Task: estimate the r²SCAN+rVV10 result for the (331) surface plane of NaCaP (F-43m, No. 216) (remark: may be polar).
Answer: γ_surf 0.73 J/m²